DFT results

revPBE+D3(BJ) predicts that a thin (001)-oriented layer of LaSrI4 (about 9 Å thick) has an electron work function of 2.31 eV.